According to r2SCAN+rVV10, structurally rearranged OH-functionalized amorphous SiO2 that has adsorbed 0.7 HCl molecules per square nanometer (1.45 nm² surface cell) (remark: a rebuilt layer, which a real surface needn't reach; from a provisional projection; one patch of a glass that a learned potential made) has a bond-averaged Cl-Si ICOHP for added Cl atoms with Si coordination number 1 of -7.88 eV and a mean ICOBI per Cl–Si bond, added Cl with 1 Si neighbours of 0.87.